Simulation summary

| crystal | space group | method | energy of formation [eV/atom] |
|---|---|---|---|
| Ta2CuPdAl2 | C2/m | DFT-HSE06 | -0.43 |